| Crystal | Symmetry | System | Functional | Remark | Work function [eV] |
|---|---|---|---|---|---|
| orthorhombic Cu2GeSe2Te | No. 44 | (100) surface, 6.1 Å thick film | HSE06 | doubtful: this k-mesh is coarse for a metal | 5.64 |
| tetragonal Nb3Ru4Cu | No. 139 | (100) surface, 4.4 Å thick film | HISS | - | 4.56 |
| RhSbSe4 | - | I substitutional on Se (I_Se) (next to 1 Rh and 2 Sb) in a sheet, on 1 of 24 sublattice sites | PBEsol | - | 4.87 |
| rhombohedral Ba2Pt | No. 166 | (11-20) surface, 6.8 Å thick film | r2SCAN | - | 2.28 |
| monoclinic Au2Ga5 | No. 15 | (001) surface, 9.8 Å thick film | PBEsol+D3(BJ) | - | 4.33 |
| Ti3Co2Cu3 | P-62m | (10-10) surface, 16.8 Å film | SCAN+rVV10 | - | 4.02 |
| tetragonal La4Zn2O | No. 139 | (001) surface, 7.3 Å thick film | LDA | - | 2.44 |
| monoclinic Y6SiTe3S2 | No. 12 | (100) surface, 10.0 Å thick film | rev-vdW-DF2 | - | 2.90 |
| SrIn5 | P6/mmm | (10-10) surface, 9.0 Å film | r2SCAN+rVV10 | - | 3.93 |
| monoclinic Au6In2Sn | No. 12 | (010) surface, 8.0 Å thick film | r2SCAN | - | 4.60 |
| tetragonal V2RhPd2 | No. 139 | (110) surface, 5.7 Å thick film | PBEsol | - | 4.77 |
| tetragonal ZrAg2 | No. 139 | (100) surface, 5.3 Å thick film | HSEsol | - | 4.04 |
| hexagonal Y2MnGa3 | No. 194 | (10-10) surface, 9.5 Å thick film | PBEsol | - | 3.08 |
| monoclinic Ta2RuSi2 | No. 12 | (001) surface, 7.9 Å thick film | r2SCAN-L | - | 4.14 |
| YFe4Sn6 | - | slab cut parallel to the (001) plane, slab thickness of about 9 Å, indexed in the ordered cell, Sn atoms nearest the surface replaced with Ge | HISS | doubtful | 4.90 |
| FeAl6Si2 | P-62m | (10-10) surface, 11.5 Å film | PBEsol | - | 3.91 |
| tetragonal FePt2Ga | No. 139 | (100) surface, 7.8 Å thick film | PBEsol | - | 4.93 |
| orthorhombic Mn2Pt6Ni | No. 69 | (001) surface, 17.4 Å thick film | r2SCAN | not the ground state | 5.02 |
| monoclinic Nb2WMo6 | No. 12 | (100) surface, 12.1 Å thick film | r2SCAN | - | 3.90 |
| tetragonal Ti5NiGa4 | No. 123 | (110) surface, 3.9 Å thick film | PBEsol | - | 3.98 |
| HfSnPtS6 | - | Al substituting for Pt in a sheet, 1 in 4 | N12 | - | 6.53 |
| tetragonal UPS | No. 129 | (100) surface, 14.8 Å thick film | LDA | - | 3.89 |
| cubic MgScAu2 | No. 225 | (110) surface, 7.0 Å thick film | r2SCAN | - | 3.77 |
| tetragonal ordered Zr0.8Ti0.2N | No. 87 | (110) surface, 10.0 Å thick film | r2SCAN | - | 2.23 |